unpassivated, adsorbate-free Si(001) surface, 2×1, reaction GeH3CH3(g) → GeH2CH3* + H* (dissociative adsorption) at the two atoms of one dimer (bare Si and bare Si), in-plane supercell area 2.36 nm² | r²SCAN+rVV10 | length of the new Ge-Si bond in the product: 2.38 Å | length of the new H-Si bond in the product: 1.49 Å